LAK on r2SCAN geometries run on InGaZnO4 (amorphous), O atom (bonded to 2 In and 1 Ga; 3.66 Å from the defect) at an O vacancy (charge +2; the missing O was bonded to 1 In, 1 Ga and 1 Zn; nearest metals In at 1.7 Å, Zn at 2.1 Å, Zn at 3.0 Å, Ga at 3.1 Å and Ga at 3.4 Å) (remark: such values missed their lab check; a learned potential made the glass; includes a lasting rearrangement of the glass) finished: ¹⁷O quadrupole coupling constant (C_Q) = 4.98 MHz
LAK on r2SCAN geometries run on amorphous In-Ga-Zn-O (In:Ga:Zn = 3:1:2), O atom (bonded to 1 In and 2 Ga at 1.84 to 2.18 Å), no defects, quench #3 (remark: such values missed their lab check; a learned potential made the glass) finished: ¹⁷O quadrupole coupling constant (C_Q) = 4.69 MHz
HSE06 on r2SCAN geometries run on amorphous In-Ga-Zn-O (In:Ga:Zn = 1:3:6), O atom (bonded to 1 In, 2 Ga and 1 Zn; 3.15 Å from the defect) at an O vacancy (charge 0; the missing O was bonded to 1 Ga and 3 Zn; nearest metals Zn at 1.4 Å, Zn at 1.6 Å, Zn at 2.0 Å, Ga at 2.5 Å and Zn at 2.9 Å) (remark: such values missed their lab check; a learned potential made the glass) finished: ¹⁷O quadrupole coupling constant (C_Q) = 3.89 MHz
r2SCAN run on amorphous In-Ga-Zn-O (In:Ga:Zn = 4:2:3), O atom (bonded to 3 In and 1 Zn; 3.72 Å from the defect) at an O vacancy (charge +2; the missing O was bonded to 2 In, 1 Ga and 1 Zn; nearest metals In at 2.0 Å, Zn at 2.3 Å, Ga at 2.3 Å, In at 2.7 Å and In at 3.4 Å) (remark: such values missed their lab check; a learned potential made the glass; the structure isn't a minimum in HSE06; the sign means little, as η is near 1) finished: ¹⁷O quadrupole coupling constant (C_Q) = 1.74 MHz, quadrupolar asymmetry = 0.92